Calculations on Rb3DyTm2Te6 in C2/m with r²SCAN+rVV10 yield an electron density-of-states effective mass of 1.3 m_e, an effective conduction band density of states (300 K) of 3.8e+19 cm^-3, an energy separation between the two lowest conduction bands of 0.29 eV, a hole effective mass mp* of 0.51 m_e, a DOS effective mass m*_DOS (holes) of 1.1 m_e and a hole effective density of states (Nv) at 300 K of 2.7e+19 cm^-3.